First-principles data

r²SCAN+rVV10//rev-vdW-DF2 predicts that SiBrCH3* → CH3* + SiBr* on Mo(110) (remark: not checked against measurements) has an energy change of the surface reaction, each species adsorbed on its own of -0.91 eV. r²SCAN+rVV10//rev-vdW-DF2 gives CHCHCCHCHCO* → CHCHCCHCH* + CO* on Rh(100) (remark: not checked against measurements) an energy change of the surface reaction, each species adsorbed on its own of -0.57 eV. RPBE//rev-vdW-DF2 gives dissociation of adsorbed Al(CH3CH(CH2)CH3)2(Cp) into Al(CH3CH(CH2)CH3)2 and Cp, both adsorbed, on Al-terminated Ni2Al3(10-11) (remark: this method puts whole depositions too far uphill; an adsorbate's ring lies on the surface, and has nearly left its metal) an energy change of the surface reaction, each species adsorbed on its own of -0.79 eV. optB88-vdW//rev-vdW-DF2 gives the CH2CCH* + O* → CHCCH* + OH* step on the (100) surface of Ir (remark: not checked against measurements) an energy change of the surface reaction, each species adsorbed on its own of 0.38 eV. optB88-vdW//rev-vdW-DF2 gives the decomposition of chemisorbed or physisorbed HfI3 to surface-bound HfI2 and I on Hf/N-terminated HfN(100) (remark: this method puts whole depositions too far uphill) an energy change of the surface reaction, each species adsorbed on its own of -0.13 eV. PBE0-D3(BJ) on r²SCAN+rVV10 geometries predicts that the reaction Hf-O + CH3OH → Hf-OCH3 + H-O of one molecule with one Hf-O bond in a-HfSiO4 (3-bond average, typical sites) (remark: the same calculation in r2SCAN+rVV10 missed its lab check on reaction energies; a learned potential made the glass; the search is unsure in glasses with a metal; at some sites the attacked bond doesn't fully break) has a reaction energy ΔE referenced to the isolated molecule and the bare glass, negative if favorable of 0.79 eV. RPBE//rev-vdW-DF2 gives the Si2H6* → 2 SiH3* step on MoSi2(112) (tetragonal, Si-terminated) at an I precoverage of 5.6 atoms per nm² (surface cell area 1.24 nm²) (remark: not checked against measurements; the surface itself rearranges; the search may have missed a lower arrangement of the layer) an energy change of the surface reaction, each species adsorbed on its own of 1.21 eV. rev-vdW-DF2 gives the decomposition of chemisorbed or physisorbed CH2CHCCH to surface-bound CH2CHCC and H on Si/Ti-terminated Ti5Si3(0001) (remark: not checked against measurements; the program warned about an electronic state) an energy change of the surface reaction, each species adsorbed on its own of -0.42 eV.